Simulation summary

When the (11-20) trigonal VCrMo2N4 surface in P-3m1 (7.0 Å thick film) is calculated with DFT (PBE) (remark: doubtful), the density of states within about 0.2 eV of the Fermi energy is 0.718 states/eV per atom.
We ran DFT (PBE) on the (110) B2 MgRh surface (6.6 Å thick film) and found that its density of states within about 0.2 eV of the Fermi energy is 0.948 states/eV per atom.
We ran DFT (PBEsol) on the (110) surface of beta1-NiZn in P4/mmm (5.7 Å film) and found that its density of states within about 0.2 eV of the Fermi energy is 0.506 states/eV per atom.
We ran rev-vdW-DF2 on monoclinic ZrSnS2Se2 in Cm and found that its density of states within about 0.2 eV of the Fermi energy is 0.196 states/eV per atom.
When a freestanding sheet of monoclinic TaSn2S5Se in Cm (2-layer stack) is calculated with DFT (LDA), the density of states within about 0.2 eV of the Fermi energy is 0.200 states/eV per atom.
We ran DFT (PBE) on a (11-20) film of ZrB2 (about 9 Å thick, with Nb for the outermost Zr) and found that its density of states within about 0.2 eV of the Fermi energy is 0.290 states/eV per atom.
When a (100) film of WMoSi4 (about 8 Å thick ({001} on the underlying tetragonal axes), with As for the outermost Si) is calculated with RPBE, the density of states within about 0.2 eV of the Fermi energy is 0.745 states/eV per atom.
When the (110) monoclinic Ni3Sn4 surface in C2/m (7.7 Å thick film) is calculated with DFT (PBE), the density of states within about 0.2 eV of the Fermi energy is 0.675 states/eV per atom.
We ran DFT (PBE) on the (110) cubic TaCo2Ag surface in Fm-3m (4.3 Å thick film) (remark: doubtful) and found that its density of states within about 0.2 eV of the Fermi energy is 1.010 states/eV per atom.
We ran DFT (PBE) on the (001) surface of NiO in Fm-3m (12.6 Å film) (remark: not the ground state; doubtful: the run may have ended in a false, metastable or unconverged electronic or spin state) and found that its density of states within about 0.2 eV of the Fermi energy is 0.737 states/eV per atom, its near-EF spin polarization is -29.73 % and its highest spin moment of any atom is 1.421 μ_B.
We ran DFT (r2SCAN) on the (100) tetragonal LaPd2Sb2 surface in P4/nmm (7.0 Å thick film) (remark: doubtful) and found that its density of states within about 0.2 eV of the Fermi energy is 0.487 states/eV per atom.
When the (11-20) trigonal CdZnNF surface in P3m1 (10.2 Å thick film) is calculated with DFT (PBEsol), the density of states within about 0.2 eV of the Fermi energy is 0.159 states/eV per atom.
When a freestanding sheet of rhombohedral SnHgSeTe in R3m (4-layer stack) is calculated with DFT (LDA), the density of states within about 0.2 eV of the Fermi energy is 0.174 states/eV per atom.
We ran r2SCAN+rVV10 on the (11-20) WC-type tantalum nitride surface (13.2 Å thick film) and found that its density of states within about 0.2 eV of the Fermi energy is 0.356 states/eV per atom.
When a (110) slab of potassium (K) (thickness ~11 Å, Pb replacing the outermost K atoms) is calculated with DFT (PBEsol), the density of states within about 0.2 eV of the Fermi energy is 1.349 states/eV per atom.
We ran DFT (PBE) on a (001) slab of LiZn (thickness ~7 Å, Mg replacing the outermost Li atoms) (remark: doubtful) and found that its density of states within about 0.2 eV of the Fermi energy is 0.310 states/eV per atom.
We ran DFT (PBEsol) on the (010) orthorhombic ordered NiGe0.5Si0.5 surface in Pmc21 (11.3 Å thick film) and found that its density of states within about 0.2 eV of the Fermi energy is 0.483 states/eV per atom.
We ran DFT (r2SCAN) on the (001) monoclinic CoPd surface in C2/m (17.5 Å thick film) and found that its density of states within about 0.2 eV of the Fermi energy is 0.810 states/eV per atom, its near-EF spin polarization is -70.52 % and its highest spin moment of any atom is 2.161 μ_B.
We ran DFT (PBEsol) on a (11-20) slab of lutetium diboride (LuB2) (approximately 10 Å thick) and found that its density of states within about 0.2 eV of the Fermi energy is 0.412 states/eV per atom.
We ran DFT (PBEsol) on tetragonal Hf2Au in I4/mmm and found that its density of states within about 0.2 eV of the Fermi energy is 0.362 states/eV per atom and its mean Fermi velocity ⟨vF⟩ is 4.945 10⁵ m/s.
When a sheet of HfTaTe4 in P2/m (3 layers) is calculated with rev-vdW-DF2, the density of states within about 0.2 eV of the Fermi energy is 0.527 states/eV per atom.
When the (001) monoclinic Ni3Al4 surface in C2/m (9.0 Å thick film) is calculated with DFT (PBE), the density of states within about 0.2 eV of the Fermi energy is 0.561 states/eV per atom.
When the (11-20) hexagonal Cr3Te2Se surface in P-6m2 (7.6 Å thick film) is calculated with DFT (PBEsol), the density of states within about 0.2 eV of the Fermi energy is 0.491 states/eV per atom, the near-EF spin polarization is 52.64 % and the highest spin moment of any atom is 3.732 μ_B.
We ran DFT (PBEsol) on the (111) L12 Fe3Ge surface (4.1 Å thick film) and found that its density of states within about 0.2 eV of the Fermi energy is 1.121 states/eV per atom, its near-EF spin polarization is -51.10 % and its highest spin moment of any atom is 2.274 μ_B.